With r2SCAN, we obtain for a Zn atom (bonded to 4 O; 3.52 Å from the defect) at an O vacancy (charge +2; the missing O was bonded to 1 In and 2 Ga; nearest metals In at 2.5 Å, Ga at 2.6 Å, Ga at 2.8 Å, Zn at 3.3 Å and Zn at 3.3 Å) in amorphous InGaZnO4 of low density (4.75 g/cm³) (remark: not checked against measurements; a learned potential made the glass; without the cell's charged background, about 0.2 eV higher per unit of positive charge; with the core hole its sign may differ) a Zn 1s binding energy shift without final-state effects, relative to the Zn average in the defect-free film of 0.22 eV and an initial-state chemical shift of the Zn 1s XPS binding energy from the same atom's defect-free value of 0.01 eV.